| Compound | Symmetry | Case | measured | Functional | Remark | Result |
|---|---|---|---|---|---|---|
| pair of neutral Fe and Ni atoms in vacuum | - | lowest-energy state found, with respect to the isolated atoms | - | scalar-relativistic MP2 | not checked against measurements; less sure, as one determinant describes the pair poorly; far from CCSD(T), as second order isn't enough | interaction energy (1.5 Å apart) 2.554 eV |
| a-Si3N4 with an areal density of 4.3 per nm² for NH2 and 4.3 per nm² for NH | - | reaction C4H11O3Si* + H* → C4H10 + H2O3Si* at a full inhibitor layer of butyltrihydroxysilane (bound by Si(nBu)(OH)3 + NH2* → SiC4H11O3* + NH3; 3.4 per nm²), surface cell area 1.16 nm² | - | transition-state theory on ωB97M-V//r²SCAN+rVV10 | r2SCAN+rVV10 missed its lab check on layers' densities and losses; its edge-sharing tetrahedra may be unusually reactive; one patch of a glass that a learned potential made; the slab has a lower form | Arrhenius activation energy of the forward reaction (250 °C) 3.10 eV; log10 of the rate constant of the forward reaction in s⁻¹ (250 °C) -17.5; log10 of the reverse rate constant in s⁻¹ (250 °C) -21.8 |
| SiH2F(ads) → SiH2(ads) + F(ads) on CoSi(100) with mixed Co/Si termination | - | - | - | harmonic transition-state theory on optB88-vdW//rev-vdW-DF2 | the same calculation in rev-vdW-DF2 missed its lab check on barriers | log10 of the forward rate constant in s⁻¹ (200 °C) 7.4; log10 of the forward rate constant in s⁻¹ (300 °C) 8.3; log10 of the forward rate constant in s⁻¹ (400 °C) 8.9; log10 of the backward rate constant in s⁻¹ (300 °C, per site at unit coverages) 10.9 |
| a-InGaZnO4 (cooling rate 270 K/ps) | - | O atom (bonded to 2 In and 2 Zn; to 3 In and 1 Zn without the defect; 3.48 Å from the defect) at interstitial H (charge -1; as a hydroxyl; nearest metals Zn at 2.6 Å, Zn at 2.7 Å, Zn at 2.8 Å, In at 2.9 Å and In at 3.3 Å) | - | LAK on r²SCAN geometries | such values missed their lab check; a learned potential made the glass; metals trap two of the electrons, and in HSE06 such forms are almost never as stable as charge +1; includes a lasting rearrangement of the glass | quadrupole coupling C_Q of ¹⁷O -2.32 MHz |
| CH2 on an otherwise clean Ru(0001) surface | - | undissociated, 0.99 molecules/nm² | - | vdW-DF2 | - | shortest bond from adsorbate C to surface Ru 2.12 Å |
| Al(CH3)2Cl* → Al(CH3)2* + Cl* on Al-terminated θ-CuAl2(001) with 21.9 Cu/nm² preadsorbed | - | supercell area of 1.46 nm² | - | optB88-vdW//rev-vdW-DF2 | this method puts whole depositions too far uphill; the surface itself rearranges; the layer rearranges into a lower form than its reference; an adsorbed state may be short-lived; it may split as it lands; the layer has a lower arrangement that the search missed; the layer is metastable | reaction energy (each species adsorbed separately) -0.08 eV |
| Au | Fm-3m, #225 | free-standing (111) slab, 0.95 nm thick,, 4 atomic layers thick, [10-1] transport direction, T = 300 K | - | RPBE on rescaled r²SCAN geometries | not checked against measurements | ballistic conductance per width (Fermi level shifted by -0.2 eV) 11.0 G₀/nm; ballistic conductance per width (Fermi level shifted by -0.1 eV) 11.1 G₀/nm; ballistic conductance per width (Fermi level shifted by +0.1 eV) 11.7 G₀/nm; ballistic conductance per width (Fermi level shifted by +0.2 eV) 11.7 G₀/nm |
| adsorbate-free monoclinic WO3(001) surface | - | ordered monolayer of the carboxylic acid C9H18O2 (R-COOH → RCOO* + H*, R = octyl, H* on a surface anion), Γ = 3.69 molecules nm⁻², 2/cell | - | rev-vdW-DF2 | this kind of calculation missed its lab check; such tilts were far too large; protons moved, so the layer isn't quite the equation's product | mean tilt of the tails from the surface normal 48 degrees |
| 4-monolayer MoS2 film with an AbA BaB AcA CaC layer arrangement | - | stacking listed bottom to top, anions in uppercase | - | LDA | not checked against measurements | lattice constant (fixed at the lone layer's) 3.120 Å; electrostatic potential step (vacuum above minus below) -82.9 mV; out-of-plane 2D polarization (positive upward) -0.734 pC/m |
| gaseous [ZnMeCl]2 | - | - | - | PBE0-D3(BJ) | - | Zn-C distance (centre to ligand) 1.931 Å; shortest Zn-Cl distance (centre to ligand) 2.314 Å; longest Zn-Cl distance (centre to ligand) 2.319 Å; intrinsic atomic orbital charge on the central Zn 1.26 e; Bader charge on the central Zn 0.97 e; distance between the two central atoms 3.231 Å |
| m-phase HfO2(001) on an amorphous SiO2 layer | - | O atom (bonded to 4 Hf at 2.09 to 2.44 Å; 2.7 Å from the defect's centre; 2.5 Å into the monoclinic HfO2 from the interface) at an O vacancy (charge -2; 1.8 Å into the monoclinic HfO2 from the interface) in a stack | - | HSE06 ΔSCF | atoms' shifts narrowly missed their lab check; one small model of the interface | core-level O 1s binding-energy shift (relative to the mean line inside the monoclinic HfO2 without the defect) -0.63 eV |
| W(110), with half a layer of O in threefold hollows (2×1) | - | band of the antisymmetric W-O stretch of O bonded to three W (the lower in wavenumber of 2 such; 8 modes per cell), 1.1 nm² cell | - | rev-vdW-DF2 | not checked against measurements | infrared intensity (per cell, field normal to the surface) 4.3 km/mol |
| ordered Hf0.5Zr0.5O2 | Pc, #7 | aluminum atom occupying a zirconium lattice site adjacent to an aluminum atom occupying a zirconium lattice site, polar orthorhombic phase, Hf and Zr in alternate (001) planes, charge -2, atom: Al with 6 O at 1.85 to 2.20 Å, part of the defect | - | HSE06 ΔSCF on r²SCAN geometries | such values missed their lab check, which had only other elements | core-level Al 2p binding-energy shift (relative to Al on Hf's site at charge -1) -0.53 eV |
| the gas-phase dissociative ionization e⁻ + SiHFCl2 → SiHCl2 + F⁺ + 2 e⁻ | - | - | - | r²SCAN-D4//ωB97X-D3(BJ) | not checked against measurements | thermochemical threshold energy at 0 K 24.00 eV |
| gas-phase ion-pair formation e⁻ + RuMeF2 → RuMeF⁺ + F⁻ + e⁻ | - | - | - | PBE0-D3(BJ)//ωB97X-D3(BJ) | not checked against measurements | thermochemical threshold energy at 0 K 9.81 eV |
| non-crystalline SiO2 with 4.1 surface OH groups per square nanometer | - | reaction C3H9Si* + H2 → C3H10Si + H* at a full inhibitor layer of (diethylamino)trimethylsilane (bound by SiMe3(NEt2) + H* → SiC3H9* + C4H11N; 2.8 per nm²), 10 Pa gas pressure, 1.45 nm² cell | - | transition-state theory on HSE06-D3(BJ)//r²SCAN+rVV10 | r2SCAN+rVV10 missed its lab check on layers' densities and losses; one patch of a glass that a learned potential made; the slab has a lower form | Arrhenius activation energy of the reaction from the adsorbed state (250 °C) 2.46 eV; log10 of the rate constant of the reaction from the adsorbed state in s⁻¹ (250 °C) -14.7; log10 of the reverse rate constant in s⁻¹ (250 °C) -3.8; log10 of the rate constant of desorption of the gaseous product in s⁻¹ (250 °C) 12.7; log10 of the reaction probability per collision (250 °C) -26.3 |
| Cu_i in amorphous SiO2 | - | total charge +1, sample mean over the set of cells | - | r2SCAN | a learned potential made the glass | Bader charge of Cu (at the transition state of migration) 0.79 e; net spin moment (at the transition state of migration) 0 μB; distance from Cu to its nearest atom (at the transition state of migration) 2.07 Å; strain energy of the glass (at the transition state of migration) 0.53 eV |
| unpassivated silicon (100) in the p(2×2) tilted-dimer structure | - | N atom (in C2H6N; bonded to 2 C, and to Si of the surface) of reacted Ta(NMe2)5 (split into C6H18N3Ta (on Si) and 2 × C2H6N (on Si)), surface coverage 0.85 nm⁻² | - | r²SCAN+rVV10 | other products may be lower | bond length N-C 1.45 Å; bond length N-Si (to the surface) 1.75 Å; height above the adsorbate-free surface's top heavy atom 1.3 Å |
| LaNi2Si | R-3m | (10-11) top surface, current in that plane and perpendicular to [-12-10], single crystal with fully diffuse surfaces | - | r²SCAN + a Boltzmann size-effect model | not checked against measurements; its bulk resistivity comes from a calculation that missed its lab check | square-wire resistivity at 295 K (5 nm wide) 92.9 μΩ cm; square-wire resistivity at 295 K (10 nm wide) 69.5 μΩ cm; square-wire resistivity at 295 K (20 nm wide) 56.9 μΩ cm |
| gas-phase reaction Cu(acac)(PMe3) → Cu(acac) + PMe3 | - | acac: acetylacetonato | - | ωB97M(2)//PBE0-D3(BJ) | this method missed its lab check | bond dissociation enthalpy at 298 K 187.1 kJ/mol |
| hydroxylated monoclinic ZrO2(-111), with 4.5 bridging OH per nm² | - | MoO2Cl2 adsorbed on a full inhibitor layer of aniline (bound by aniline + OH* → C6H6N* + H2O; 2.3 per nm²), less one molecule per cell,, 1.33 nm² cell, gas at 10 Pa | - | transition-state theory on optB88-vdW//r²SCAN+rVV10 | not checked against measurements; with estimated vibrations | log10 of the equilibrium fractional coverage by the intact molecule, ignoring reactions (400 °C) -0.2 |
| aqueous half-reaction [CeF6]²⁻ + e⁻ ⇌ [CeF6]³⁻ | - | - | - | LC-ωPBE-D3(BJ)/SMD//B3LYP-D4 with no outer waters and a literature proton hydration energy | the same calculation in ωB97M-V/SMD missed its lab check; the method's mean absolute error on like measurements is 0.44 V | standard reduction potential vs SHE -0.09 V |
| bare TiN(100) | - | reaction Hf(NMe2)4 → C8H23HfN4* + H* (by C-H scission, with the H going to the surface's N; Hf(NMe2)4 = tetrakis(dimethylamido)hafnium), 1.16 nm² cell, gas at 10 Pa | - | transition-state theory on rev-vdW-DF2//r²SCAN+rVV10 | this method missed its lab check on sticking probabilities; crowded by its periodic images; with estimated vibrations | log10 of the rate constant of the reaction from the adsorbed state in s⁻¹ (250 °C) 1.0 |
| ScBe5 | P6/mmm, #191 | - | a = 4.55, c = 3.5 Å (CaCu5 type) | r2SCAN | - | lattice constant a 4.530 Å; lattice constant c 3.515 Å |
| the gas-phase oxidative addition Rh(C2H4)Cp + SiH4 → RhH(C2H4)(SiH3)Cp | - | - | - | ωB97X-D3(BJ) | - | reaction entropy at 298 K and 1 bar -146.6 J/(mol K); zero-point contribution to the reaction enthalpy 12.8 kJ/mol |
| ZrO2:Ge (6.25 cat%) in the monoclinic P21/c phase | - | 0% biaxial strain relative to the polar phase's (111) plane, lowest-energy orientation for this phase, one Zr30Ge2O64 SQS cell | - | r2SCAN | not checked against measurements; the monoclinic phase is strongly distorted | mean static permittivity (at fixed strain) 28.3; static permittivity normal to the film (at fixed strain, with its long axis at about 55° to the film's normal, its twofold axis at about 55° to the film's normal and the normal within its acute angle) 23.4; mean optical permittivity 4.82; lowest principal static permittivity (at fixed strain) 18.6; middle principal static permittivity (at fixed strain) 26.4; highest principal static permittivity (at fixed strain) 39.9 |
| gas-phase dissociative electron attachment e⁻ + ZnMe(NEtMe) → ZnMe⁻ + NEtMe | - | - | - | ωB97M-V//ωB97X-D3(BJ) | not checked against measurements | thermochemical threshold energy at 0 K 2.18 eV |
| dissociative attachment process e + SnF3Br → F⁻ + SnF2Br in the gas phase | - | - | - | ωB97M-V//ωB97X-D3(BJ) | not checked against measurements | thermochemical threshold energy at 0 K 1.20 eV |
| intermediate in the aqueous cleavage of the Si-O bond of Si(CH3)3-OSiH3 (a cluster model of a low-k organosilicate) by NH2O⁻ | - | 3 further explicit waters, etchant at 1 mol/L, associative path; at this point: adduct | - | B3LYP-D4/C-PCM | - | Si-O distance (bond to the leaving group) 1.833 Å |
| amorphous Ga-Zn oxide (Ga:Zn = 5:1) | - | O atom (bonded to 1 Ga and 2 Zn; 2.83 Å from the defect) at an O vacancy holding one H (charge +1; as H on metal; the missing O was bonded to 3 Ga; nearest metals Ga at 1.7 Å, Ga at 1.8 Å, Ga at 2.2 Å, Ga at 3.5 Å and Ga at 3.5 Å) | - | r2SCAN | not checked against measurements; a learned potential made the glass; without the cell's charged background, about 0.2 eV higher per unit of positive charge; with the core hole its sign may differ | initial-state O 1s binding-energy shift (relative to its element's mean in the defect-free film) -0.66 eV; initial-state O 1s binding-energy shift (relative to the same atom without the defect) 0.23 eV |
| Dy2O3 | Ia-3 | In on Dy's site, on the 8a site with 6 O neighbours at a mean 2.28 Å | - | r²SCAN with HSE06 band edges | - | highest stable charge 0.00 e; lowest stable charge -2 e |
| amorphous ternary oxide containing indium and gallium in a mole ratio of 2 to 1 | - | O atom (bonded to 1 In and 2 Ga at 1.86 to 2.15 Å), undefected host, quenched structure no. 1 | - | r²SCAN with semicore states | such values missed their lab check; a learned potential made the glass | quadrupole coupling C_Q of ¹⁷O 5.53 MHz |